Calculated properties

With r²SCAN + Landauer transport, we obtain for O at the Σ3 (111)[1-10] symmetric tilt grain boundary in bcc Mo (interstitial, 2.91 solute atoms per nm²) (remark: this method missed its lab check on pure metals' clean boundaries; may not be converged) a specific resistance added to the clean boundary's of -0.006 fΩ m², a specific resistance of 0.778 fΩ m², a mean electron reflection probability of 48.5 % and a Landauer conductance per area of 0.6237 ×10¹⁵ S/m². With r²SCAN + Landauer transport, we obtain for S at the Σ11 (113)[1-10] symmetric tilt grain boundary in fcc Cu (substituting for Cu, 1.18 solute atoms per nm²) (remark: this method missed its lab check on pure metals' clean boundaries; may not be converged) a specific resistance added to the clean boundary's of 0.179 fΩ m², a specific resistance of 0.244 fΩ m², a mean electron reflection probability of 21.7 % and a Landauer conductance per area of 0.8890 ×10¹⁵ S/m².